| Formula | Space group | Theory | Plasma energy [eV] | Root mean square Fermi speed [×10⁶ m/s] | Coupling weighted logarithmic mean phonon energy [meV] | Coupling weighted root mean square phonon energy [meV] | Lambda times mean square phonon energy [meV²] | Phonon energy below which half of lambda lies [meV] |
|---|---|---|---|---|---|---|---|---|
| LaRuGe | P4/nmm | r2SCAN meta-GGA | 3.2 | 0.32 | 12 | 15 | 130 | 12 |